Computed values

We ran HSE06 on the Y–La complex (Y$_{Al}$–La$_{Al}$) in corundum (aluminum(III) oxide) (charge +2, spin 1, about C1 symmetry, nucleus: O with 2 Al at 1.88 to 1.95 Å, 1 O at 2.14 Å, 1 La at 2.22 Å and 1 Y at 2.26 Å, 6.04 Å from the atom with the most spin) and found that its PAW-sphere p spin population of the atom is 0.347 electrons.

When the vacancy–Si complex (V$_{O}$–Si$_{Ge}$) in tetragonal germanium(IV) oxide (charge +1, spin 1/2, about C2v symmetry, nucleus: O with 1 Si at 1.76 Å and 2 Ge at 1.91 to 1.98 Å, 3.37 Å from the atom with the most spin, mean of 4 alike) is calculated with HSE06 (remark: this charge is never the stable one), the PAW-sphere p spin population of the atom is 0.006 electrons.

When the Mg–Fe complex (Mg$_{Ga}$–Fe$_{Ga}$) in wurtzite gallium mononitride (charge -1, spin 5/2, about Cs symmetry, nucleus: N with 2 Ga at 1.91 Å, 1 Fe at 1.92 Å and 1 Mg at 2.04 Å, 1.92 Å from the atom with the most spin) is calculated with HSE06, the PAW-sphere p spin population of the atom is 0.131 electrons.

We ran HSE06 on C on O's site next to Zr on Hf's site in monoclinic HfO2 (space group P21/c) (charge +3, spin 1/2, on the O site with 3 Hf at a mean 2.08 Å, about C1 symmetry, nucleus: O with 1 C at 1.38 Å, 1 Hf at 2.19 Å and 1 Zr at 2.22 Å, 1.38 Å from the atom with the most spin) and found that its PAW-sphere p spin population of the atom is 0.077 electrons.

When Cl on O's site next to Fe on Ga's site in beta-Ga2O3 (space group C2/m) (charge +1, spin 5/2, on the O site with 3 Ga at a mean 1.91 Å and the Ga site with 6 O at a mean 2.00 Å, about C1 symmetry, nucleus: O with 2 Ga at 1.84 to 1.85 Å and 1 Fe at 1.93 Å, 1.93 Å from the atom with the most spin) is calculated with HSE06, the PAW-sphere p spin population of the atom is 0.100 electrons.

When the Cu–S complex (Cu$_{i}$–S$_{O}$) in alpha-quartz silicon(IV) oxide (space group P3$_{2}$21) (charge 0, spin 1/2, about C1 symmetry, nucleus: O with 2 Si at 1.61 to 1.63 Å, 3.4 Å from the atom with the most spin) is calculated with HSE06 (remark: this charge is never the stable one), the PAW-sphere p spin population of the atom is 0.011 electrons.

We ran HSE06 on the Y–N complex (Y$_{Zr}$–N$_{O}$) in monoclinic zirconium(IV) oxide (charge -1, spin 1/2, on the O site with 4 Zr at a mean 2.21 Å, about C1 symmetry, nucleus: O with 3 Zr at 2.05 to 2.17 Å, 2.85 Å from the atom with the most spin) (remark: this charge is never the stable one) and found that its PAW-sphere p spin population of the atom is 0.023 electrons.

We ran HSE06 on the O–Hf complex (O$_{N}$–Hf$_{Al}$) in wurtzite aluminium nitride (charge +1, spin 1/2, about C1 symmetry, nucleus: N with 3 Al at 1.87 to 1.90 Å and 1 Hf at 2.10 Å, 2.1 Å from the atom with the most spin) and found that its PAW-sphere p spin population of the atom is 0.019 electrons.